First-principles data

* Cu3NbTe2S2 [Cmm2]: r2SCAN meta-GGA theoretical electronic band gap 1.19 eV
* ordered Ba$_{0.75}$Sr$_{0.25}$O [Pm$\bar{3}$m]: r2SCAN meta-GGA theoretical electronic band gap 2.51 eV
* ordered Mg$_{0.5}$Zn$_{0.5}$Se [Pna2$_{1}$]: r2SCAN+rVV10 theoretical electronic band gap 2.65 eV
* ZrCuSiP [P4/nmm]: r2SCAN meta-GGA theoretical electronic band gap 0.00 eV
* Fe5Si3 [P63/mcm]: r2SCAN meta-GGA theoretical electronic band gap 0.00 eV; vs measured: band gap 0 eV (metallic, no gap)
* WO$_{3}$N$_{2}$H$_{4}$ [P3$_{2}$21]: r2SCAN+U+rVV10 theoretical electronic band gap 3.78 eV
* magnesium hydrogen selenite [P2$_{1}$/c]: r2SCAN meta-GGA theoretical electronic band gap 4.89 eV
* Lu$_{4}$Zr$_{3}$O$_{12}$ [P$\bar{1}$]: r2SCAN meta-GGA theoretical electronic band gap 4.59 eV
* Ba$_{4}$O$_{3}$ [P$\bar{4}$3m]: r2SCAN+rVV10 theoretical electronic band gap 0.32 eV
* 4Ha-tantalum(IV) selenide: r2SCAN+rVV10 theoretical electronic band gap 0.00 eV; vs measured: TaSe2 (2H, P63/mmc): band gap 0 eV (a metal, no gap)
* SrCr(AsO$_{4}$)$_{2}$ [C2/m]: r2SCAN+U theoretical electronic band gap 0.72 eV
* thallous fluoride [Pbcm]: r2SCAN+rVV10 theoretical electronic band gap 3.11 eV
* chromium(III) carbodiimide [R$\bar{3}$c]: r2SCAN meta-GGA theoretical electronic band gap 1.85 eV
* CaC2O2N2 [R3c]: r2SCAN meta-GGA theoretical electronic band gap 4.31 eV
* CaPt$_{3}$P [P4/nmm]: r2SCAN meta-GGA theoretical electronic band gap 0.00 eV; vs measured: band gap 0 eV (antiperovskite-based tetragonal, a metal, no gap)
* RbY(SeO$_{3}$)Cl$_{2}$ [P$\bar{1}$]: r2SCAN meta-GGA theoretical electronic band gap 4.93 eV